In2Au2Sn [P21/m], (010) surface, 7.1 Å film | LDA | DOS within ~0.2 eV of EF: 0.520 states/eV per atom
monoclinic Co₂Pd₃Ni₄ [C2/m] | HSE12 | calculated band gap: 0.00 eV
monoclinic Sn₂Se₃Te [Pm], sheet, layer count 2 | r2SCAN+D3(BJ) (remark: doubtful) | electron affinity (EA): 5.68 eV
monoclinic CsTiTe₂ [C2/c] | r²SCAN | largest single-site spin moment (m_max): 0.969 Bohr magnetons
CoPt, (001) film, about 7 Å thick, with Ni for the outermost Pt | HSE06 | magnetic moment per atom: 1.45 Bohr magnetons per atom
hexagonal RuRh₃ (101̄0) surface [P6₃/mmc], 9.3 Å thick film | r²SCAN | surface energy: 2.47 J/m²
tetragonal HoTiGe (100) surface [P4/nmm], 4.0 Å thick film | PBEsol | vacuum work function: 3.17 eV
hexagonal lanthanum yttrium oxide [P6/mmm], point defect F_O, substituted fraction x = 1/18 | PBEsol | calculated width of the largest electronic gap close to EF: 1.842 eV | calculated energy separation between the highest filled and lowest empty states: 0.000 eV
monoclinic MoRu₆ [C2/m] | PET-MAD-S 1.6 (machine-learned potential) | volume per atom: 13.9 A^3/atom
orthorhombic trinickel phosphide (001) surface [Cmcm], 13.1 Å thick film | PBEsol | DOS within ~0.2 eV of EF: 0.604 states/eV per atom
L12 NbRu₃ | PBEsol+SOC | DOS within ~0.4 eV of EF: 1.124 states/eV per atom
orthorhombic Ba₃Au₃In₆SiGe₂ [Fmm2] | r²SCAN | volume per atom: 25.7 A^3/atom
CaYAgCu [F-43m], Zn substituting for Ag, 1 in 8 | r²SCAN | substitutional energy: -0.05 eV
Ba2Mg3Pt2 [C2/m], (110) surface, 8.0 Å film | r²SCAN | vacuum work function: 2.35 eV
triclinic K₂SnSe₃ [P1̄], point defect Seᵢ⁰, supercell size: 36 atoms | DD-r2SCANH | calculated width of the largest electronic gap close to EF: 3.262 eV | calculated energy separation between the highest filled and lowest empty states: 3.262 eV
tetragonal FePt₄Ni₄ [I4/mmm] | MACE-MPA-0 (machine-learned potential) | volume per atom: 13.3 A^3/atom